Computed values

Task: estimate the phonons at Γ and the response to a field (r2SCAN+rVV10) result for Ba₂TaAs₃ in Pnma (temperature: 300, carriers: electrons, doping: 19).
Answer: ε_s (AMSET input) 14.7 and ħω_po 20 meV

Task: estimate the phonons at Γ and the response to a field (r2SCAN+rVV10) result for ZnSe₂O₅ in Pbcn (temperature: 300, carriers: holes, doping: 19).
Answer: ε_s (AMSET input) 11.4 and ħω_po 45 meV